First-principles data

| Formula | Symmetry | Case | Theory | Remark | Result |
|---|---|---|---|---|---|
| pyrochlore Er2Ti2O7 | - | - | a search for surface states (r2SCAN) | 4f levels left out | calculated semilocal surface band gap 3.05 eV |
| monoclinic Ca2AgZn3 | Cm | - | r2SCAN+rVV10 | - | volume 20.9 Å³ per atom |
| tetragonal MnFePd6 | P4/mmm | - | DFT (r2SCAN) | - | volume 14.6 Å³ per atom |
| Cr3Ir7 | C2/m | no spin | DFT (r2SCAN) | - | density 18.59 g/cm³; cohesive energy 6.12 eV/atom; states at Fermi level 0.965 per eV per atom |